DFT (LDA) predicts that C3 Ga1 V4 (P6₃/mmc, No. 194) has a cell volume per atom of 9.9 Å3/atom.

DFT (r2SCAN) gives P1 Si31 Ti16 (C2, No. 5) a cell volume per atom of 13.9 Å3/atom.

r2SCAN+rVV10 predicts that Rb1 S3 Sb1 (P2₁, No. 4) has a formation enthalpy of -0.66 eV/atom.

DFT (r2SCAN) predicts that SrLa3Ru (Pm-3m) has a formation enthalpy of -0.15 eV/atom.